Computed values

Within SevenNet-l3i5+D3(BJ) (machine-learned potential), Cs2TeSOF4 in Cm is found to have a volume of 23 Å³ per atom.